Calculated properties

Crystal & Case & Functional & Remark & Result \\
\hline
abstraction reaction MoF$_{6}$ + CH$_{3}$ → MoF$_{5}$ + CH$_{3}$F in the gas phase & - & transition-state theory with Eckart tunneling on ωB97M-V//ωB97X-D3(BJ) & not checked against measurements & log10 P$_{rxn}$ (per collision, T = 100 °C, high-pressure limit) -5.3; log10 P$_{rxn}$ (per collision, T = 200 °C, high-pressure limit) -4.7; log10 P$_{rxn}$ (per collision, T = 300 °C, high-pressure limit) -4.3; log10 P$_{rxn}$ (per collision, T = 400 °C, high-pressure limit) -4.0 \\
gas-phase reaction CH2NH → HCN + H2 & - & transition-state theory on ωB97M-V//PBE0-D3(BJ) with Lindemann falloff & this method missed its lab check on main-group rates & common logarithm of the gas-phase rate coefficient in s⁻¹ at 300 °C, N$_{2}$ pressure 100 Pa -24.1 \\
a shorted capacitor of polar (Pca21) Hf0.5Zr0.5O2 (111) between Ru(0001) electrodes & 6 cation planes thick, ordered alloy, hcp Ru strained to fit the film, abrupt single-domain model, polarization counted from cubic fluorite, with 1/2 O removed and 1/2 N added for each outermost cation at its top interface, polarized away from the top interface & LDA on r2SCAN+rVV10 geometries & not checked against measurements & out-of-plane electric field E$_{z}$ inside the film (negative if antiparallel to P) 2.1 MV/cm \\
Mo(110)-(2×1) with 0.5 ML of O in threefold hollow sites & As atom (bonded to 3 H, and to Mo of the surface) of intact adsorbed AsH3, adsorption density 0.89 nm⁻² & r2SCAN+rVV10 & at best metastable, as a reacted form is lower & distance from As to its nearest bonded H neighbour 1.50 Å; max. As-H bond distance 1.51 Å; r(As_ads–Mo_surf) 2.64 Å; height h above the top non-H atom of the adsorbate-free slab 1.5 Å \\